Simulation summary

According to RPBE ΔSCF on r2SCAN+rVV10 geometries, a surface Ni atom (bonded to H and 4 Si, and to B of the adsorbate; 0.2 Å above the adsorbate-free surface's top heavy atom) beside intact adsorbed BH3 on clean (010) face of orthorhombic NiSi (Pnma, shortest axis b) (coverage 0.89 × 10¹⁴ cm⁻²) (remark: its lab check passed, but had no case like this; the thin slab distorts; the surface is metastable, as it has a lower form) has a core-level Ni 2p3/2 binding-energy shift (relative to the substrate's own line) of -0.62 eV.